Q: What does HSE06 give for an O vacancy with added 2 H near the interface of amorphous SiO2 on amorphous InGaZnO4 (5.6 Å into the amorphous SiO2 from interface 2) (remark: one site in one model; the passivant doesn't stay bonded at the defect; binding against interstitial H probably comes from the glass's unlike sites, not an attraction; includes a wider rearrangement of the stack; an unsure charge correction; its depth differs with its charge; not checked against measurements)?
A: The binding energy of 2 H atoms relative to separate interstitials 4.1 Å into amorphous SiO₂ (positive if bound), Fermi level in the middle of the amorphous InGaZnO₄ band gap is 1.69 eV.